{"compound": "Ca₂LiPSe", "space_group": "P4/mmm", "method": "PBEsol", "C13 [GPa]": 2.94, "C33 [GPa]": 90.43, "C44 [GPa]": 8.30, "Voigt-Reuss-Hill Poisson ratio ν_VRH": 0.265}